We ran binary-encounter-Bethe (BEB) theory on G0W0 levels//ωB97X-D3(BJ) on gaseous Ru(OAc)3 (name: tris(acetato)ruthenium) (remark: not checked against measurements) and found that its peak electron-impact total ionization cross section (TICS) is 29.8 Å² and its E(σ_max) for electron-impact ionization is 86 eV.
When gaseous tBuNHNH2 (name: tert-butylhydrazine) is calculated with binary-encounter-Bethe (BEB) theory on G0W0 levels//ωB97X-D3(BJ) (remark: this method missed its lab check), the peak electron-impact total ionization cross section (TICS) is 17.3 Å².
We ran binary-encounter-Bethe (BEB) theory on Hartree-Fock orbitals with an ωB97M-V threshold on gaseous GaH2I (name: dihydridoiodogallium) (remark: this method missed its lab check) and found that its peak electron-impact total ionization cross section (TICS) is 9.16 Å².
When gaseous HfH(vinyl)3 (name: hydridotrivinylhafnium) is calculated with binary-encounter-Bethe (BEB) theory on G0W0 levels//ωB97X-D3(BJ) (remark: not checked against measurements), the peak electron-impact total ionization cross section (TICS) is 21.7 Å² and the E(σ_max) for electron-impact ionization is 68 eV.